Simulation summary

SnPtS$_{4}$ (C2/m, monoclinic), isolated sheet, 1-layer-thick film
functional: rev-vdW-DF2
conduction-band effective mass: 0.51 mₑ

W$_{2}$Mo$_{2}$Se$_{5}$Te$_{3}$ (Cm, monoclinic)
functional: HSE06@PBE
calculated largest spacing between adjacent energy levels near the Fermi level: 1.197 eV
calculated energy gap between occupied and unoccupied states: 1.197 eV

TiW$_{2}$ (100) surface (Fmmm, orthorhombic), d$_{slab}$ = 4.8 Å
functional: EAM (force field)
surface energy per unit area: 2.5 J/m²

LiNH$_{2}$O$_{3}$ (P2$_{1}$/c, monoclinic), isolated sheet, 2 monolayers
functional: optB88-vdW
energy of cleavage: 0.7 J/m²